Simulation summary

α-cristobalite SiO₂(101) slab bearing 4.9 single silanols (≡Si-OH) per square nanometer of surface, band of the bend of OH bonded to Si (mixed with the Si-O stretch of OH bonded to Si; motion of the slab's own bonds; the 2nd highest in wavenumber of 3 such; one mode per cell) at the reacting site before the step Hf-O-H* + ZrCl4 → Hf-O-ZrCl3* + HCl (earlier: HfCl4 binds at O-H and loses Cl as HCl, then H2O replaces the grafted group's Cl with OH, releasing HCl (three times)), in-plane cell area of 1.6 nm² by rev-vdW-DF2 (remark: not checked against measurements) → out-of-plane IR intensity per cell 3.1 km/mol